DFT results

r²SCAN run on amorphous In-Zn-O with In:Zn = 2:1, O atom (bonded to 4 In; 2.40 Å from the defect) at interstitial H (charge +1; as a hydroxyl; nearest metals Zn at 2.3 Å, In at 2.6 Å, In at 2.7 Å, In at 2.8 Å and In at 3.0 Å) (remark: not checked against measurements; a learned potential made the glass; without the cell's charged background, about 0.2 eV higher per unit of positive charge; with the core hole its sign may differ) finished: initial-state O 1s binding-energy shift (relative to its element's mean in the defect-free film) = -0.13 eV, initial-state O 1s binding-energy shift (relative to the same atom without the defect) = 0.09 eV
HSE06 run on an O vacancy with added 2 H near the interface of amorphous ZrO2 on amorphous Al2O3, 0.1 Å into the amorphous Al2O3 from interface 1 (remark: one site in one model; includes a wider rearrangement of the stack; a lower structure may be missing; the passivant doesn't stay bonded at the defect; not checked against measurements) finished: binding energy (positive if bound) relative to 2 free H atoms (Fermi level at the VBM of amorphous ZrO2) = 10.82 eV, binding energy (positive if bound) relative to 2 free H atoms (Fermi level at mid-gap of amorphous ZrO2) = 5.76 eV
DD-PBE0 on HSE06 geometries run on ZrSiO4 [#141], substitutional La on the Zr site complexed with H in an interstitial position (La_Zr–H_i), charge +2, spin 1, about C1 symmetry, nucleus: Zr with 8 O at 2.05 to 2.31 Å, 8.31 Å from the atom with the most spin (remark: the defect's images may have set the spin's place; the isotropic part lacks core polarization) finished: axial ⁹¹Zr hyperfine coupling b (A∥ = a + 2b) = -0.23 MHz
r²SCAN run on Ge on W's site in amorphous Ta40W35Si25, mean over sites (remark: not checked against measurements; a learned potential made the glass; only 1 site gave a value; sites were chosen for an easy hop of the host's atom) finished: binding energy to a neighbouring W vacancy (positive if they attract) = 0.30 eV, barrier to hop into a neighbouring W vacancy = 1.26 eV, activation energy of the vacancy hop relative to W's own (barrier difference less binding) = -1.81 eV
LAK with a full core hole on r2SCAN geometries run on amorphous Ga-Zn-O with Ga:Zn = 5:1, hydroxyl's O at interstitial H (charge +1) (remark: such values missed their lab check; a learned potential made the glass; some sites include a lasting rearrangement of the glass) finished: shift of the onset of the O K-edge absorption (relative to the same atom without the defect, mean over the 24 sites where it's bonded to 2 Ga) = 1.94 eV, shift of the onset of the O K-edge absorption (relative to the same atom without the defect, mean over the 3 sites where it's bonded to 2 Ga and 1 Zn) = 1.48 eV, shift of the onset of the O K-edge absorption (relative to the same atom without the defect, mean over the 4 sites where it's bonded to 1 Ga and 1 Zn) = 1.70 eV, shift of the centroid of the O K-edge absorption (relative to the same atom without the defect, mean over 33 sites) = 1.00 eV, shift of the centroid of the O K-edge absorption (relative to the same atom without the defect, lowest of 33 sites) = 0.37 eV, shift of the centroid of the O K-edge absorption (relative to the same atom without the defect, highest of 33 sites) = 1.83 eV
PBEsol run on perovskite BaZrO3 with 1 Y for Zr and 1 F for O in 8 formula units, lowest arrangement found, stress-free, space group Cm, pseudocubic axes a ≤ b ≤ c (remark: the same calculation in r2SCAN+rVV10 missed its lab check; the cell is polar, so this may be a frozen ferroelectric's response) finished: soft-mode frequency along a = 103 cm-1, soft-mode frequency along b = 102 cm-1, soft-mode frequency along c = 102 cm-1, soft-mode share of the ionic permittivity along a = 0.39, soft-mode share of the ionic permittivity along b = 0.16, soft-mode share of the ionic permittivity along c = 0.16
LAK on r2SCAN geometries run on amorphous indium gallium zinc oxide with an atomic ratio of In:Ga:Zn = 1:3:2, In atom (bonded to 6 O; 3.74 Å from the defect) at an O vacancy holding two H (charge +2; as one H on metal and a hydroxyl; the missing O was bonded to 2 Ga and 2 Zn; nearest metals Zn at 1.5 Å, Ga at 1.9 Å, Zn at 2.2 Å, Ga at 2.3 Å and Ga at 3.3 Å) (remark: such values missed their lab check, which had only other elements; a learned potential made the glass; the sign means little, as η is near 1) finished: quadrupole coupling C_Q of ¹¹⁵In = -233 MHz
PBEsol on HSE06 geometries run on w-AlN, substitutional C on the N site complexed with substitutional Ca on the Al site (C_N–Ca_Al), charge -1, spin 1/2, about C3v symmetry, nucleus: Al with 3 N at 1.89 to 1.90 Å and 1 C at 1.92 Å, 1.92 Å from the atom with the most spin, mean of 3 alike finished: quadrupole coupling eQVzz/h of ²⁷Al = -5.90 MHz, net spin on the atom (in its Voronoi cell) = 0.009 electrons
r2SCAN ΔSCF on r2SCAN+rVV10 geometries run on clean W(110), C atom (bonded to H, 2 C and Co; one of 5 alike) of intact adsorbed CoCp(CO)2, at a coverage of 0.88/nm² (remark: not checked against measurements; at best metastable, as a reacted form is lower) finished: core-level C 1s binding-energy shift (relative to C bonded to H, 2 C and Co in gaseous CoCp(CO)2, after adding the adsorbate-free surface's work function) = -1.45 eV, initial-state part of the C 1s shift (relative to C bonded to H, 2 C and Co in gaseous CoCp(CO)2, after adding the adsorbate-free surface's work function) = 0.98 eV, final-state (screening) part of the C 1s shift (relative to C bonded to H, 2 C and Co in gaseous CoCp(CO)2, after adding the adsorbate-free surface's work function) = -2.43 eV
r²SCAN run on Ge atom dissolved interstitially in amorphous Ta2O5, q = 0, ensemble mean over amorphous models, lowest-energy site in each (remark: a learned potential made the glass) finished: Bader charge of Ge = 0.65 e, net spin moment = 0.0 μB
r2SCAN+rVV10 on rev-vdW-DF2 geometries run on clean Ir(111), ordered monolayer of C6H6O (R-OH → RO* + ½ H2, R = phenyl), 4.49 molecules/nm², 2 per cell (remark: this kind of calculation missed its lab check; such changes were mostly too negative) finished: change in work function on coating = -1.33 eV
r2SCAN+rVV10 run on amorphous phase of InGaZnO4, reaction Zn-O + NH3 → Zn-NH2 + H-O of one molecule with one Zn-O bond, mean value for 2 representative bonds (remark: barely checked against measurements; a learned potential made the glass; probably about 0.2 eV too low, to judge by coupled cluster on molecules; the search is unsure in glasses with a metal; the molecule may have easier ways to react; at some sites the attacked bond doesn't fully break) finished: transition-state energy (relative to the free gas and the empty glass) = 1.87 eV
r2SCAN+rVV10 run on amorphous phase of GeSe, reaction Ge-Se + CH3OH → Ge-OCH3 + H-Se of one molecule with one Ge-Se bond, one site chosen for a low-lying TS, d(Ge–Se) = 2.36 Å, ∠Ge–Se–Ge = 97°, 4 Se on the attacked Ge, 2 Ge on the leaving Se (remark: a learned potential made the glass; a higher saddle may lie on the way) finished: zero-point correction to the transition-state energy (relative to the free gas and the empty glass) = -0.11 eV
RPBE run on Sb monomer at an A step (square microfacet) on Co(0001) finished: distance to the nearest Co atom (at the step's foot) = 2.64 Å, Bader charge (at the step's foot) = -0.02 e, magnitude of its Hirshfeld spin moment (at the step's foot) = 0.10 μB
r2SCAN+rVV10 on rescaled r2SCAN geometries run on Nb2N [P-31m], O migration by the interstitial mechanism (remark: not checked against measurements) finished: migration barrier for diffusion in three dimensions (without zero-point energy) = 2.75 eV, migration barrier for diffusion in three dimensions (with zero-point energy from r2SCAN) = 2.75 eV
transition-state theory on HSE06-D3(BJ)//r2SCAN+rVV10 with a ωB97M-V cluster correction run on low quartz SiO2(0001) with 9.7 F per square nanometre, etch step (*O)2SiF2 + Cl(g) → (*O)SiClF2 + *O• (Cl• breaking the Si-O back bond, from the Si side), periodic surface cell, 1.44 nm² in area (remark: r2SCAN+rVV10 missed its lab check on barriers; semilocal DFT tends to lower or remove radicals' barriers) finished: log10 of the rate constant of crossing the barrier in s⁻¹ (from the adsorbed state, 25 °C) = -16.8, log10 of the rate constant of crossing the barrier in s⁻¹ (from the adsorbed state, 250 °C) = -4.3
RPBE//rev-vdW-DF2 run on Si2Cl6 on Co/Si-terminated CoSi(100) with 3.4 preadsorbed CO per nm², slab area 1.17 × 10⁻¹⁴ cm² per cell (remark: the same calculation in rev-vdW-DF2 missed its lab check on clean surfaces) finished: adsorption energy (negative if bound) = 1.12 eV
harmonic transition-state theory on r2SCAN+rVV10//rev-vdW-DF2 run on reaction Ni(Me-amd)2* → Ni(Me-amd)* + Me-amd* on Al/Ni-terminated NiAl(110) precovered with 2.4 Me-amd per nm², 1.64 nm² cell, Me-amd: N,N'-dimethylacetamidinate (remark: the same calculation in rev-vdW-DF2 missed its lab check on clean surfaces' barriers; the barrier may be far too high, as the path may not begin at the reactant's lowest pose; the saddle has no imaginary mode on a rigid slab; any barrier to entering the layer is left out; may be too fast, as any rise to the separated fragments isn't counted) finished: log10 of the reaction probability per collision from the gas (300 °C, if the layer doesn't block it) = 0.0
r²SCAN run on polar orthorhombic HfO2 (No. 29) with La on 12.5% of cation sites, filling adjacent cation planes perpendicular to the b axis one after another, and compensating vacancies on 3.12% of O sites, 0 GPa, relaxed Hf28La4O62 supercell, single domain, 1-axis on the long axis, 3-axis on the polarization vector as defined from cubic fluorite (remark: not checked against measurements) finished: piezoelectric constant d33 = -2.3 pm/V, piezoelectric constant d31 = -4.3 pm/V, piezoelectric constant d32 = -2.4 pm/V, piezoelectric constant d15 = -4.9 pm/V, piezoelectric constant d24 = 4.5 pm/V, piezoelectric constant d33,f of a clamped film (along c) = -4.28 pm/V
r²SCAN run on AlAs [#216], B_Al at the Al core of the 30° Shockley partial dislocation, Burgers vector 1/6⟨112⟩, line along ⟨110⟩, glide plane (111), core structure: glide set, with its core atoms paired along the line, one defect per 16.1 Å of line (remark: this method missed its lab check in Si) finished: binding energy to the dislocation (positive if they attract, charge 0) = 0.74 eV
ωB97M-V/SMD//B3LYP-D4 run on first transition state in In2O3 etching by aqueous HF with H3O⁺, modeled as In-O bond breaking in the In(OH)2(H2O)-OIn(OH)2(H2O) cluster, 3 further explicit waters, etchant at 1 mol/L, its parts already together, a path on which the metal first binds the new group; at this point: In-F forms finished: In-F Wiberg bond order (forming bond) = 0.14
r2SCAN+rVV10 run on (allyl)(cyclopentadienyl)palladium adsorbed on bare Cu(111), coverage 1.14 per nm², intact (remark: partly dissociated, with a bond stretched by over 18%) finished: net Bader charge on the adsorbate = -0.80 e, work function change on adsorption = -1.19 eV
PBEsol ΔSCF on r2SCAN+rVV10 geometries run on bare Ge(100), with buckled dimers (p(2×2)), Cl atom (in Cl3Zr; bonded to Zr; one of 2 alike) of the adsorbed product of the step ZrCl4 → ZrCl3* + Cl*, coverage 0.78 per nm² (remark: its lab check passed, but had no case like this; the product may have lower forms) finished: core-level Cl 2p3/2 binding energy (from the vacuum level of the adsorbate-free surface, calibrated to one measured line) = 203.10 eV
transition-state theory with Eckart tunneling on ωB97M-V//ωB97X-D3(BJ) run on gas-phase ligand-exchange reaction WH3F3 + SiH4 → WH4F2 + SiH3F (remark: not checked against measurements) finished: log10 of the rate constant in cm³ molecule⁻¹ s⁻¹ (100 °C, high-pressure limit) = -18.8, log10 of the rate constant in cm³ molecule⁻¹ s⁻¹ (200 °C, high-pressure limit) = -17.7, log10 of the rate constant in cm³ molecule⁻¹ s⁻¹ (300 °C, high-pressure limit) = -17.0, log10 of the rate constant in cm³ molecule⁻¹ s⁻¹ (400 °C, high-pressure limit) = -16.4
HSE06 on r2SCAN geometries run on In2O3 (amorphous), In atom (with a share of the trapped electrons; neighbours O at 2.12, 2.13, 2.24 and 2.57 Å; nearest metal In at 2.86 Å; 1.87 Å from the defect) at an O vacancy (charge 0; the missing O was bonded to 4 In; nearest metals In at 1.9 Å, In at 2.1 Å, In at 2.3 Å, In at 2.8 Å and In at 3.9 Å) (remark: such values missed their lab check, which had only other elements; a learned potential made the glass; the structure isn't a minimum in HSE06; it may ionize in a larger cell) finished: quadrupole coupling C_Q of ¹¹⁵In = -287 MHz, field-gradient asymmetry η = 0.25
LAK on r2SCAN geometries run on Be-doped 3C-SiC (F-43m) with 3.12% of the C sites substituted (1.5×10²¹ cm⁻³), periodic doping, neutral charge state, lattice vectors held at pristine r2SCAN values, -42m symmetry at the dopant, SOC off (remark: not checked against measurements; another form is close in energy, and other methods may prefer it; the valence band edge is ill-defined) finished: computed mean energy of the majority-spin Be p level in the gap (above the valence band edge) = 0.42 eV, computed bottom of the majority-spin Be p level in the gap (above the valence band edge) = 0.22 eV, computed top of the majority-spin Be p level in the gap (above the valence band edge) = 0.70 eV, filling of the majority-spin Be p level in the gap = 100 %, share on Be of the majority-spin Be p level in the gap = 26 %
r²SCAN run on HfO2:(Y,V) in the polar Pca2₁ phase, on 9.38% and 9.38% of cation sites respectively, stress-free boundary conditions, one quasirandom Hf26Y3V3O64 simulation cell, whole-cell polarization switching that swaps polar and spacer layers (remark: the same calculation in r2SCAN+rVV10 missed its lab check; another path to the same state is lower; real films switch at far lower fields) finished: intrinsic coercive field from the path's steepest slope (forward) = 9.8 MV/cm, intrinsic coercive field from the path's steepest slope (backward) = 6.0 MV/cm
harmonic transition-state theory on r2SCAN+rVV10//rev-vdW-DF2 run on the reaction Cu(dmap)2* → Cu(CH3N(CH3)CH2CH(CH2)O)(dmap)* + H* on Al-terminated θ-CuAl2(001) precovered with 2.7 C2H5 per nm², 1.83 nm² cell, dmap: 1-dimethylamino-2-propoxide (remark: the same calculation in rev-vdW-DF2 missed its lab check on clean surfaces' barriers; the surface itself rearranges; an adsorbed state may be short-lived; may be too fast, as any rise to the separated fragments isn't counted) finished: log10 of the forward rate constant in s⁻¹ (200 °C) = -1.8, log10 of the forward rate constant in s⁻¹ (300 °C) = 0.8, log10 of the forward rate constant in s⁻¹ (400 °C) = 2.6
PBEsol + Kubo-Greenwood run on Al [#225], randomly distributed substitutional S on Al sites, defect-to-lattice-site ratio 2.9:100, frozen ions, orientationally averaged (remark: many defects may have changed form on relaxing) finished: residual resistivity = 11.0 μΩ cm, residual resistivity per defect concentration = 3.8 μΩ cm per % of sites
rev-vdW-DF2 run on Al(CH3CH(CH2)CH3)F* on Al-terminated Ni2Al3(10-11) finished: shortest bond from adsorbate Al to surface Al = 2.68 Å, shortest bond from adsorbate F to surface Al = 1.85 Å, Al-C bond length within the adsorbate = 1.99 Å, longest C-C bond length within the adsorbate = 1.54 Å, Al-F bond length within the adsorbate = 1.90 Å
r²SCAN run on InP [#216], silicon on the indium site at the undissociated screw dislocation, Burgers vector 1/2⟨110⟩, line along ⟨110⟩, core structure: glide set, reconstructed with a double period, one defect per 16.7 Å of line (remark: this method missed its lab check in Si) finished: binding energy to the dislocation (positive if they attract, charge +1) = 0.21 eV
r2SCAN-D4/SMD//B3LYP-D4 with no outer waters run on aqueous half-reaction [MoOCl2(OH)3]²⁻ + H⁺ + e⁻ ⇌ [MoCl2(OH)4]²⁻ (remark: the same calculation in ωB97M-V/SMD missed its lab check; the method's mean absolute error on like measurements is 0.26 V) finished: standard reduction potential vs SHE = -0.39 V